First-principles data

With r2SCAN meta-GGA, we obtain for Rb2BeTiO4 [C2221, orthorhombic] a calculated density of 3.97 g cm⁻³, an energy relative to the most stable decomposition products of 40 meV atom⁻¹ and an atomisation energy per atom of 5.34 eV/atom.